Computed values

Formula  Space group  System  Method  Remark  Result
MnFe3  #123  -  GGA-PBEsol  -  near-Fermi-level density of states (DOS, window half-width ≈ 0.4 eV) 1.182 states/eV per atom; spin polarisation in the vicinity of the Fermi level 46.83 %; largest atomic spin magnetic moment 2.096 μ_B
SrPtAs  P63/mmc  Ge substituting for As, 1 in 8  AM05  -  near-Fermi-level density of states (DOS, window half-width ≈ 0.4 eV) 0.532 states/eV per atom
MoVS4  #187  Sc_V, 1/4 substitution  PBE+D3(BJ)  doubtful: the average over energy may be far from the value at the Fermi level itself, and can even change the other way  near-Fermi-level density of states (DOS, window half-width ≈ 0.4 eV) 0.359 states/eV per atom
Fe3PtPdNi  #38  -  GGA-PBEsol  -  near-Fermi-level density of states (DOS, window half-width ≈ 0.4 eV) 0.736 states/eV per atom; spin polarisation in the vicinity of the Fermi level -40.45 %; largest atomic spin magnetic moment 2.849 μ_B
C15 HfV2  -  Ta_Hf, 1/8 substitution  r²SCAN  -  near-Fermi-level density of states (DOS, window half-width ≈ 0.4 eV) 2.003 states/eV per atom
β-Nb2N  #162  O_i^0, supercell of 27 atoms  LDA  -  near-Fermi-level density of states (DOS, window half-width ≈ 0.4 eV) 0.467 states/eV per atom
AuCuAl4  #67  Cd_Al (next to 11 Al and 4 Cu), 12.5% Cd substitution  GGA-PBE  -  near-Fermi-level density of states (DOS, window half-width ≈ 0.4 eV) 0.391 states/eV per atom
Zr2TaCo2Si3  #36  -  r2SCAN+rVV10  -  near-Fermi-level density of states (DOS, window half-width ≈ 0.4 eV) 0.598 states/eV per atom
B5N3As2  #160  -  AM05  -  near-Fermi-level density of states (DOS, window half-width ≈ 0.4 eV) 0.082 states/eV per atom
TaNbW2C4  P3m1  neutral W vacancy (site 1 of 2), 32-atom cell  GGA-PBE  -  near-Fermi-level density of states (DOS, window half-width ≈ 0.4 eV) 0.229 states/eV per atom
TaNbP2  #187  Ta-site vanadium, 1/9 substitution  GGA-PBE  -  near-Fermi-level density of states (DOS, window half-width ≈ 0.4 eV) 0.264 states/eV per atom
BiTaN2S  #187  -  LDA  -  near-Fermi-level density of states (DOS, window half-width ≈ 0.4 eV) 0.168 states/eV per atom
Sn3PbGe4Si4  #1  -  vdW-DF-C09  -  near-Fermi-level density of states (DOS, window half-width ≈ 0.4 eV) 0.152 states/eV per atom; formation energy referenced to the Ima2 phases of SnGeSi and PbGeSi 10.34 meV atom⁻¹
W3Mo5  Pmmm  -  optB88-vdW  -  near-Fermi-level density of states (DOS, window half-width ≈ 0.4 eV) 0.600 states/eV per atom
AgAl3  Cmmm  -  revPBE+D3(BJ)  -  near-Fermi-level density of states (DOS, window half-width ≈ 0.4 eV) 0.359 states/eV per atom
NbMoN2  #187  -  GGA-PBEsol  -  near-Fermi-level density of states (DOS, window half-width ≈ 0.4 eV) 0.453 states/eV per atom
CoNi2Si6  #71  -  LDA  -  near-Fermi-level density of states (DOS, window half-width ≈ 0.4 eV) 0.177 states/eV per atom
C15 ZrMo2  #227  B_i^0, supercell of 24 atoms  LDA  -  near-Fermi-level density of states (DOS, window half-width ≈ 0.4 eV) 0.688 states/eV per atom
Mo3B2  P4/mbm  -  RPBE  -  near-Fermi-level density of states (DOS, window half-width ≈ 0.4 eV) 0.527 states/eV per atom
lautite (CuAsS)  Pnma  -  GGA-PBEsol  -  near-Fermi-level density of states (DOS, window half-width ≈ 0.4 eV) 0.091 states/eV per atom
TaP  #187  -1.2% biaxial strain in the (0001) plane  TPSS  -  near-Fermi-level density of states (DOS, window half-width ≈ 0.4 eV) 0.161 states/eV per atom
Fe4CoPtNi2  P4/mmm  Ga substituting for Ni (next to 8 Fe and 4 Pt), 1 in 8  r²SCAN  -  near-Fermi-level density of states (DOS, window half-width ≈ 0.4 eV) 0.694 states/eV per atom; spin polarisation in the vicinity of the Fermi level -60.38 %; net spin magnetic moment per cell 57.65 μ_B; largest atomic spin magnetic moment 2.942 μ_B
Sc3TiN4  #221  -  GGA-PBEsol  doubtful  near-Fermi-level density of states (DOS, window half-width ≈ 0.4 eV) 0.169 states/eV per atom
rock-salt TiN  #225  V_N^0, supercell of 32 atoms  GGA-PBE  -  near-Fermi-level density of states (DOS, window half-width ≈ 0.4 eV) 0.413 states/eV per atom
Pd3Ga7  #229  -  GGA-PBEsol  -  near-Fermi-level density of states (DOS, window half-width ≈ 0.4 eV) 0.246 states/eV per atom
TaW3Si8  #12  H_i^0, supercell of 36 atoms  WC  -  near-Fermi-level density of states (DOS, window half-width ≈ 0.4 eV) 0.187 states/eV per atom
Sr4Pt3AuAs4  #194  -  GGA-PBE  doubtful  near-Fermi-level density of states (DOS, window half-width ≈ 0.4 eV) 0.424 states/eV per atom; formation energy referenced to the P63/mmc phases of SrPtAs and SrAuAs 2.283 meV atom⁻¹
WZrSb2Cl2  P-6m2  neutral W-on-Sb antisite, 24-atom cell  vdW-DF2  -  near-Fermi-level density of states (DOS, window half-width ≈ 0.4 eV) 0.293 states/eV per atom
WMoCo6  P-6m2  -  GGA-PBE  -  near-Fermi-level density of states (DOS, window half-width ≈ 0.4 eV) 0.892 states/eV per atom; spin polarisation in the vicinity of the Fermi level -5.15 %; largest atomic spin magnetic moment 0.386 μ_B
TaMoSe3Te  #156  O_i^0, supercell of 24 atoms  GGA-PBE  doubtful: the average over energy may be far from the value at the Fermi level itself, and can even change the other way  near-Fermi-level density of states (DOS, window half-width ≈ 0.4 eV) 0.431 states/eV per atom
PtInAl  #119  Ag_Pt, biaxial ε_∥ = +3.6% on (001), 25% Ag  GGA-PBE  -  near-Fermi-level density of states (DOS, window half-width ≈ 0.4 eV) 0.372 states/eV per atom
Mn2PtNi5  #123  Cu_Ni (next to 4 Mn and 8 Ni), 10% Cu substitution  r²SCAN  -  near-Fermi-level density of states (DOS, window half-width ≈ 0.4 eV) 0.629 states/eV per atom; spin polarisation in the vicinity of the Fermi level -30.67 %; net spin magnetic moment per cell 21.34 μ_B; largest atomic spin magnetic moment 3.758 μ_B